Simulation summary

DFT (r2SCAN) run on Cs2Rb2BeAsP (space group R3m) finished: computed E_gap = 1.2 eV